DFT results

formula & space group & theory & remark & highest Γ-point phonon frequency [cm⁻¹] \\
\hline
SrLa4Se5 & I4/mmm & GGA-PBEsol & without LO-TO splitting & 185 \\
tetragonal PdNiCu$_4$ & P4/mmm & PET-OMat-S (machine-learned potential) & without LO-TO splitting & 262 \\
tetragonal MgLa$_2$SiO$_6$ & I4/m & MACE-MPA-0 (machine-learned potential) & without LO-TO splitting & 711 \\
cubic Rb$_2$MnHgCl$_6$ & Fm$\bar{3}$m & MACE-MPA-0 (machine-learned potential) & not the ground state; without LO-TO splitting & 248 \\
ScTaO4 & P21 & GGA-PBEsol & without LO-TO splitting & 814 \\
NiAu2Sb6 & P-31m & GGA-PBEsol & without LO-TO splitting & 197 \\
Sc6RuGa2 & P-62m & GGA-PBEsol & without LO-TO splitting & 260 \\
hexagonal MnFe$_3$ & P6$_3$/mmc & MEAM (force field) & without LO-TO splitting & 249 \\